When CuTa (C2/m, No. 12) (-1% uniaxial deformation along [100]) is calculated with DFT-PBEsol, the N(E) within ~0.2 eV of EF is 0.752 states/eV per atom, the energy relative to the unstrained structure is 0.315 meV/atom and the stress along the uniaxial loading direction (positive for tension) is -0.812 GPa.
When SnSi3C2Ge2 (Pmm2, No. 25) is calculated with rSCAN, the N(E) within ~0.2 eV of EF is 0.251 states/eV per atom.
When titanium(IV) sulfide (P-3m1, No. 164) is calculated with PBE+D3(BJ), the N(E) within ~0.2 eV of EF is 0.179 states/eV per atom, the mean Fermi speed is 3.335 10⁵ m/s, the shear modulus (VRH average) is 35.57 GPa, the VRH Young's modulus is 84.84 GPa, the elastic stiffness coefficient c11 is 147.0 GPa and the elastic stiffness coefficient c12 is 28.29 GPa.
When Fe2IrPtNi4 (Pmm2) is calculated with DFT-PBEsol, the N(E) within ~0.2 eV of EF is 1.022 states/eV per atom, the degree of spin polarisation around EF is -21.76 % and the maximum site-projected spin moment is 2.922 μ_B.